With r²SCAN, we obtain for Nb4PtC2 (Cmcm, orthorhombic) a plasma frequency of 3.02 eV, a root-mean-square Fermi velocity of 3.37 ×10⁵ m/s, a figure of merit ρ0λ of 20.8 ×10⁻¹⁶ Ω m², a lowest Drude plasma frequency of 2.02 eV, a largest principal plasma frequency of 4.17 eV and a resistivity scaling figure of merit ρλ for the best axis of 12.1 ×10⁻¹⁶ Ω m².